- tetragonal Al5P2Sb3 [I-4m2], As dopant on a P site (As(P)), site fraction 1/10: LAK theoretical widest gap near the Fermi level 1.316 eV, theoretical gap between filled and empty levels 1.316 eV
- rhombohedral Cl6In2NaSc [R3], Br dopant on a Cl site (Br(Cl)) (next to 1 Na and 1 Sc), site fraction 1/18: DFT-HSE06 theoretical widest gap near the Fermi level 4.122 eV, theoretical gap between filled and empty levels 4.122 eV
- rhombohedral Al4AsPSb2 [R3m], neutral antisite Sb on the P sublattice (Sb(P)), 32-site supercell: DFT-r2SCAN theoretical widest gap near the Fermi level 0.685 eV, theoretical gap between filled and empty levels 0.685 eV
- orthorhombic CdMg3O4 [Cmmm], Ga dopant on a Cd site (Ga(Cd)), site fraction 1/4: DFT-HSE06 theoretical widest gap near the Fermi level 3.557 eV, theoretical gap between filled and empty levels 0.000 eV
- monoclinic Ba2Cu3S6V [C2/c], Cl dopant on a S site (Cl(S)) (4-fold site), site fraction 1/12: B3PW91 theoretical widest gap near the Fermi level 1.695 eV, theoretical gap between filled and empty levels 1.695 eV, net spin moment of the cell 1 μB, largest spin moment on one atom 1.071 μB
- rhombohedral Al7As2P5 [R3m], neutral O at an interstitial site (O(i)), 56-site supercell: DD-r2SCANH theoretical widest gap near the Fermi level 2.132 eV, theoretical gap between filled and empty levels 2.132 eV
- Cs2LiIrBr6 [P-3m1], Se substituting for Br, 1 in 18: DFT-HSE06 theoretical widest gap near the Fermi level 1.384 eV, theoretical gap between filled and empty levels 1.384 eV, net spin moment of the cell 1 μB, largest spin moment on one atom 0.447 μB
- rock-salt gallium(III) nitride, Na dopant on a Ga site (Na(Ga)), site fraction 1/27: DFT-HSE06 theoretical widest gap near the Fermi level 2.212 eV, theoretical gap between filled and empty levels 0.000 eV [experimental value: undoped GaN (hexagonal, P63mc): band gap 3.4 eV]
- rhombohedral Ba3NaO6Ru [R-3c], Cs dopant on a Ba site (Cs(Ba)), site fraction 1/12: mBEEF (remark: not the ground state) theoretical widest gap near the Fermi level 1.062 eV, theoretical gap between filled and empty levels 0.000 eV
- CaInCl3 [Cmcm], Zn substituting for In, 1 in 6: rVV10 (remark: doubtful) theoretical widest gap near the Fermi level 1.526 eV
- rhombohedral perovskite AlBiO3, Ca dopant on a Bi site (Ca(Bi)), site fraction 1/8: DFT-HSE06 theoretical widest gap near the Fermi level 4.224 eV, theoretical gap between filled and empty levels 0.000 eV
- tetragonal Be2GeP4Si [I-4], S dopant on a P site (S(P)), site fraction 1/16: OFR2 theoretical widest gap near the Fermi level 0.848 eV, theoretical gap between filled and empty levels 0.000 eV
- Sr2As [I4/mmm]: PBE0 (remark: doubtful) theoretical widest gap near the Fermi level 0.425 eV
- monoclinic zirconium molybdate [C2/c], W dopant on a Mo site (W(Mo)), site fraction 1/8: M06-SX theoretical widest gap near the Fermi level 5.033 eV, theoretical gap between filled and empty levels 5.033 eV
- HCuOF [P21/c], neutral F vacancy, 32-atom cell: DFT-HSE06 theoretical widest gap near the Fermi level 2.068 eV, theoretical gap between filled and empty levels 2.068 eV, net spin moment of the cell 1 μB, largest spin moment on one atom 0.796 μB
- monoclinic CuMnNaSe2 [Cm]: HSEsol theoretical widest gap near the Fermi level 1.669 eV, theoretical gap between filled and empty levels 1.669 eV, largest spin moment on one atom 4.376 μB